First-principles data

Task: estimate the scalar-relativistic r²SCAN result for an isolated pair of neutral Br and Rb atoms (lowest electronic state found, positive if the Rb end is positive).
Answer: net electric dipole at a pair distance of 0.7 Å 1.11 D, net electric dipole at a pair distance of 0.8 Å 1.16 D, net electric dipole at a pair distance of 0.9 Å 1.15 D, net electric dipole at a pair distance of 1 Å 1.08 D, net electric dipole at a pair distance of 1.1 Å 0.07 D and net electric dipole at a pair distance of 1.2 Å 0.24 D

Q: What does r²SCAN+rVV10 give for perovskite-phase SrZrO3 with Ca occupying 4 of the Sr sites in 8 formula units (one quasi-random cell, stress-free, space group Pm) (remark: not checked against measurements)?
A: The effective number of nearest neighbors around Ca is 6.4, the largest calcium shift from the ideal position is 0.31 angstrom, the mean zirconium–ligand distance is 2.098 angstrom, the shortest Zr bond length is 2.078 angstrom, the effective number of nearest neighbors around Zr is 6 and the largest zirconium shift from the ideal position is 0.04 angstrom.

Q: What does scalar-relativistic r²SCAN give for an isolated neutral Ne–Pt atom pair (lowest electronic state identified)?
A: The HOMO eigenvalue at an interatomic distance of 0.6 Å is -5.95 eV, the HOMO eigenvalue at an interatomic distance of 0.7 Å is -5.58 eV, the HOMO eigenvalue at an interatomic distance of 0.8 Å is -4.86 eV, the HOMO eigenvalue at an interatomic distance of 0.9 Å is -4.13 eV, the HOMO eigenvalue at an interatomic distance of 1 Å is -3.74 eV and the HOMO eigenvalue at an interatomic distance of 1.1 Å is -3.98 eV.

Q: What does r²SCAN + SOC give for tetragonal AuPb3 [#121] (r2SCAN-relaxed structure)?
A: The ρλ along the a axis at constant λ is 34.8 ×10⁻¹⁶ Ω m², the ρλ along the c axis at constant λ is 19.0 ×10⁻¹⁶ Ω m² and the ρ×λ figure of merit (constant mean free path, from the isotropic average of the conductivity tensor) is 27.2 ×10⁻¹⁶ Ω m².

Task: estimate the ωB97M-V//ωB97X-D3(BJ) result for gaseous ZnH(tBu) (name: (tert-butyl)hydridozinc).
Answer: ΔE_relax (cation, neutral geometry → cation geometry) -0.62 eV

Q: What does RPBE//r²SCAN+rVV10 give for TiN(111), with a full layer of O in the places of the next N, after adsorbing 6.5 F per nm² (A = 0.93 nm² per surface cell) (remark: a rebuilt layer, which a real surface needn't reach)?
A: The work function is 6.09 eV and the Φ(modified) − Φ(unmodified) is 0.72 eV.

Q: What does ωB97M-V//ωB97X-D3(BJ) give for gaseous SeF6 (name: selenium hexafluoride) (remark: not checked against measurements)?
A: The adiabatic ionization potential (cation consists of loosely bound fragments) is 14.28 eV.

Task: estimate the PBE0-D3(BJ)//ωB97X-D3(BJ) result for gaseous WCp(CO)(NO)⁺ (doublet, cation of: carbonyl(cyclopentadienyl)(nitrosyl)tungsten).
Answer: quartet–doublet electronic energy gap (E_Q − E_D) 0.34 eV

Q: What does rev-vdW-DF2//r²SCAN+rVV10 give for the etch step (*N)2(*NH)SiBr + HF(g) → (*N)2SiBrF···*NH2 (HF adding across the Si-N back bond (to *NH)) on β-Si3N4(0001) with 6.0 NH2 and 6.0 NH per nm² (1.50 nm² cell) (remark: not checked against measurements)?
A: The reactant adsorption energy (negative if bound) is -0.66 eV.

Q: What does HSE06 on r²SCAN geometries give for an O atom (bonded to 3 Zn; 3.76 Å from the defect) at an O vacancy holding two H (charge +2; as one H on metal and a hydroxyl; the missing O was bonded to 1 Ga and 3 Zn; nearest metals Ga at 1.9 Å, Zn at 1.9 Å, Zn at 2.1 Å, Zn at 2.8 Å and Zn at 3.3 Å) in amorphous Ga-Zn oxide (Ga:Zn = 1:2) (remark: such values missed their lab check; a learned potential made the glass)?
A: The NQCC C_Q for ¹⁷O is 3.99 MHz.

Q: What does PBEsol on rescaled r²SCAN geometries give for a free-standing [100] nanowire (d = 0.82 nm) of cubic rhodium aluminide (RhAl) [#221] (modeled as a periodic Al6Rh6 cell of 12 atoms) (remark: this method missed its lab check on elements' work functions)?
A: The work function is 4.29 eV.

Task: estimate the rev-vdW-DF2 result for the elementary step Mo(OH)Cl4* + * → MoOCl4* + H* on Mo3Si(110) with Si termination.
Answer: r(O···H) of the scissile bond in the transition structure 1.35 angstrom, imaginary frequency of the transition state (magnitude, rigid slab) 1419 cm⁻¹, q_Bader(ads) at the TS -2.07 e and ΔZPE‡ (forward) -0.19 eV